Calculated properties

zinc-blende carborundum, substitutional Au impurity at the C site (Au_C), charge +3, no free-carrier scattering, 1e20 defects/cm³ by PBEsol (partly with r2SCAN force constants) + T-matrix and Boltzmann transport (remark: the same calculation in r2SCAN missed its lab check on dopants that give free carriers; the defect's scattering is probably a little low; from a small supercell, whose images affect the defect strongly) => avg. phonon-defect relaxation rate 1/τ_def (f = 2 THz) 170 ns⁻¹, avg. phonon-defect relaxation rate 1/τ_def (f = 3 THz) 37 ns⁻¹, avg. phonon-defect relaxation rate 1/τ_def (f = 4 THz) 21 ns⁻¹, avg. phonon-defect relaxation rate 1/τ_def (f = 6 THz) 41 ns⁻¹, avg. phonon-defect relaxation rate 1/τ_def (f = 8 THz) 130 ns⁻¹, avg. phonon-defect relaxation rate 1/τ_def (f = 12 THz) 140 ns⁻¹